First-principles data

At the transition-state theory on ωB97M-V//r²SCAN+rVV10 level, the reaction OctPO3H2 → C8H18O3P* + H* (by O-H scission, opening one of the surface's Si-O bonds; OctPO3H2 = octylphosphonic acid) on amorphous SiO2 with 4.1 OH per nm² (2.90 nm² cell, gas at 10 Pa) (remark: r2SCAN+rVV10 missed its lab check on sticking probabilities; a lower path may exist; one patch of a glass that a learned potential made; the slab has a lower form) shows a Arrhenius activation energy of the reaction from the adsorbed state (250 °C) of 0.59 eV, a log10 of the rate constant of the reaction from the adsorbed state in s⁻¹ (250 °C) of 6.3, a log10 of the reverse rate constant in s⁻¹ (250 °C) of 4.8 and a log10 of the forward rate per site in s⁻¹, ignoring the reverse reaction (250 °C) of 4.2.